Compound	Symmetry	System	Functional	N(E) within ~0.2 eV of E_F [states/eV per atom]	Hill-averaged shear modulus G_H [GPa]	Young's modulus (Voigt–Reuss–Hill average) [GPa]	Elastic stiffness constant C11 [GPa]	Elastic stiffness constant C12 [GPa]	Elastic stiffness constant C13 [GPa]
HfW2N (hafnium tungsten nitride)	P4/nmm	same cell size and shape as HfTa2N	PBEsol	0.557	111.3	282.8	359.2	116.3	132.8